DFT results

Formula; System; Method; Result
silicon; carbon-tellurium pair (CSi–TeSi), C3v-symmetric defect, net charge 0; PBEsol at r²SCAN's lattice; mean distance from C to 3 Si neighbours (for the defect's C, 64-site cell, one k-point) 1.887 Å
α-quartz silica; carbon-copper pair (C_{O}–Cuᵢ), defect charge -1, C1 point symmetry; RPBE at r²SCAN's lattice; mean distance from C to 3 Si neighbours (for the defect's C) 1.753 Å